{"compound": "ordered Hf0.75Ti0.25O2", "space_group": "P-43m, cubic", "method": "MACE-MPA-0+D3(BJ) (machine-learned potential)", "atomic volume [Å^3/atom]": 11}
{"compound": "CsPbFBr2", "space_group": "P4/mmm, tetragonal", "system": "-0.75% uniaxial strain along [110]", "method": "MACE-MPA-0+D3(BJ) (machine-learned potential)", "atomic volume [Å^3/atom]": 35}
{"compound": "CrMo3O12", "space_group": "Pm, monoclinic", "system": "-1% uniaxial strain along [010]", "method": "rVV10", "d_max from O to its first coordination shell [angstrom]": 1.937, "mean strain normal to the load axis [%]": 0.544}
{"compound": "ordered Zn0.5Hg0.5Se0.5Te0.5", "space_group": "R3m, rhombohedral", "method": "B3LYP", "calculated band gap [eV]": 0.4}